{"formula": "TiMn4Ga", "sg": "C2/m", "xc": "DFT (r2SCAN)", "shear modulus [GPa]": 60.7, "Young's modulus [GPa]": 148, "Poisson ratio": 0.22, "density [g/cm³]": 6.40, "hydrostatic bulk modulus [GPa]": 86.4, "universal anisotropy index": 2.2}
{"formula": "NiCr5S8", "sg": "P-1", "xc": "DFT (r2SCAN)", "shear modulus [GPa]": 51.4, "Young's modulus [GPa]": 128, "Poisson ratio": 0.25, "density [g/cm³]": 4.09, "hydrostatic bulk modulus [GPa]": 83.3, "universal anisotropy index": 0.20}
{"formula": "HoNi4B", "sg": "P6/mmm", "xc": "DFT (r2SCAN)", "shear modulus [GPa]": 85.5, "Young's modulus [GPa]": 221, "Poisson ratio": 0.29, "density [g/cm³]": 9.47, "hydrostatic bulk modulus [GPa]": 178, "universal anisotropy index": 0.05}
{"formula": "TiPdZn", "sg": "P-3m1", "xc": "DFT (r2SCAN)", "shear modulus [GPa]": 43.0, "Young's modulus [GPa]": 118, "Poisson ratio": 0.37, "density [g/cm³]": 8.07, "hydrostatic bulk modulus [GPa]": 148, "universal anisotropy index": 1.8}
{"formula": "Sr2ScRhO5", "sg": "Cmc21", "xc": "DFT (r2SCAN)", "shear modulus [GPa]": 42.8, "Young's modulus [GPa]": 112, "Poisson ratio": 0.31, "density [g/cm³]": 5.55, "hydrostatic bulk modulus [GPa]": 85.0, "universal anisotropy index": 2.1}
{"formula": "Sr4Zn6F19", "sg": "I23", "xc": "DFT (r2SCAN)", "shear modulus [GPa]": 30.0, "Young's modulus [GPa]": 78.3, "Poisson ratio": 0.31, "density [g/cm³]": 4.85, "hydrostatic bulk modulus [GPa]": 67.4, "universal anisotropy index": 0.10}
{"formula": "Sr7CaIr2O12", "sg": "R32", "xc": "DFT (r2SCAN)", "shear modulus [GPa]": 54.8, "Young's modulus [GPa]": 141, "Poisson ratio": 0.29, "density [g/cm³]": 6.38, "hydrostatic bulk modulus [GPa]": 109, "universal anisotropy index": 0.35}
{"formula": "YW3B4", "sg": "Pmm2", "xc": "DFT (r2SCAN)", "shear modulus [GPa]": 157, "Young's modulus [GPa]": 385, "Poisson ratio": 0.22, "density [g/cm³]": 12.1, "hydrostatic bulk modulus [GPa]": 226, "universal anisotropy index": 0.60}
{"formula": "PdC10N2H10Cl2", "sg": "P-1", "xc": "r²SCAN+rVV10", "shear modulus [GPa]": 5.3, "Young's modulus [GPa]": 14.0, "Poisson ratio": 0.33, "density [g/cm³]": 2.05, "hydrostatic bulk modulus [GPa]": 12.5, "universal anisotropy index": 2.8}
{"formula": "SnP7", "sg": "P21/c", "xc": "DFT (r2SCAN)", "shear modulus [GPa]": 22.8, "Young's modulus [GPa]": 55.3, "Poisson ratio": 0.21, "density [g/cm³]": 3.14, "hydrostatic bulk modulus [GPa]": 28.9, "universal anisotropy index": 1.7}
{"formula": "Mg7Zn5", "sg": "C2/m", "xc": "DFT (r2SCAN)", "shear modulus [GPa]": 24.1, "Young's modulus [GPa]": 62.6, "Poisson ratio": 0.30, "density [g/cm³]": 3.74, "hydrostatic bulk modulus [GPa]": 51.7, "universal anisotropy index": 0.99}
{"formula": "Sc2Pt3Cu2", "sg": "C2/m", "xc": "DFT (r2SCAN)", "shear modulus [GPa]": 26.9, "Young's modulus [GPa]": 75.7, "Poisson ratio": 0.41, "density [g/cm³]": 12, "hydrostatic bulk modulus [GPa]": 136, "universal anisotropy index": 9.2}